a Ga vacancy near the interface of SiO2 on GaN(1-100) (4.3 Å into the GaN from interface 2, at a site bonded to 4 N) was studied in DFT-HSE06 (remark: one site in one model; a metastable level; the defect moves or rebonds away from this site; not converged with the cell's size; this method missed its lab check), where its transition level above valence band of GaN (+3/+2) equals 1.15 eV, its transition level below conduction band of GaN (+3/+2) equals 2.07 eV, its transition level above valence band of amorphous SiO2 (+3/+2) equals 2.42 eV, its transition level below conduction band of amorphous SiO2 (+3/+2) equals 5.06 eV, its transition level above valence band of GaN (+2/+1) equals 0.89 eV and its transition level below conduction band of GaN (+2/+1) equals 2.32 eV.

F on N's site with added H near the interface of Si3N4 on the polar faces of GaN (interface 1 (Si$_{3}$N$_{4}$ on Ga-polar GaN(0001)), 1.2 Å into the GaN) was studied in TASK (remark: one site in one model; one charge is only metastable; includes a wider rearrangement of the stack; its rebonding leaves an atom further out short of a bond; the same calculation in HSE06 missed its lab check), where its transition level above valence band of GaN (+1/0) equals 4.33 eV and its transition level above valence band of GaN (+1/-1) equals 3.66 eV.

Within DFT-HSE06, a vacant Al site close to the coherent, pseudomorphic Al$_{0.25}$Ga$_{0.75}$N/GaN(0001) interface (3.5-Å depth in Al$_{0.25}$Ga$_{0.75}$N relative to interface 2, where Al$_{0.25}$Ga$_{0.75}$N meets the (000-1) N-face of GaN, 4 bonds to N) (remark: one site in one model; the defect moves or rebonds away from this site; this method missed its lab check) is found to have a transition level above valence band of GaN (+4/+3) of 0.01 eV, a transition level below conduction band of GaN (+4/+3) of 3.20 eV, a transition level above valence band of Al0.25Ga0.75N (+4/+3) of 0.26 eV, a transition level below conduction band of Al0.25Ga0.75N (+4/+3) of 3.46 eV, a transition level above valence band of GaN (+3/0) of 0.83 eV and a transition level below conduction band of GaN (+3/0) of 2.38 eV.

an N vacancy near the interface of Al2SiO5 on GaN(0001) (6.2 Å into the GaN from interface 2, the N face, (000-1), of GaN against Al2SiO5, at a site bonded to 4 Ga) was studied in TASK (remark: one site in one model; one charge is only metastable; the same calculation in HSE06 missed its lab check), where its transition level above valence band of GaN (+3/+1) equals -0.11 eV and its transition level above valence band of GaN (+2/+1) equals -0.22 eV.

Ga vacancy near the pseudomorphic Al$_{0.5}$Ga$_{0.5}$N/GaN(0001) interface (4.1 Å deep on the Al$_{0.5}$Ga$_{0.5}$N side of interface 1 with Ga-polar (0001) GaN, 4 N neighbours) was studied in TASK (remark: one site in one model; one charge is only metastable; the defect moves or rebonds away from this site; not converged with the cell's size; the same calculation in HSE06 missed its lab check), where its transition level above valence band of GaN (+4/+3) equals -0.52 eV.

Within DFT-r2SCAN, an N vacancy near the interface of Al2O3 on GaN(0001) (0.9 Å into the GaN from interface 2, the N face, (000-1), of GaN against Al2O3) (remark: one site in one model; one charge is only metastable; includes a wider rearrangement of the stack; the same calculation in HSE06 missed its lab check) is found to have a transition level above valence band of GaN (+2/+1) of -0.19 eV and a transition level above valence band of GaN (+1/0) of 3.13 eV.

a Ga vacancy near the interface of a HfO$_{2}$ layer on a GaN(0001) substrate (GaN (0001) Ga-face against HfO$_{2}$, interface 1, 3.5 Å into GaN, site bonded to 4 N) was studied in HISS (remark: one site in one model; the same calculation in HSE06 missed its lab check), where its transition level above valence band of GaN (-2/-3) equals 2.50 eV.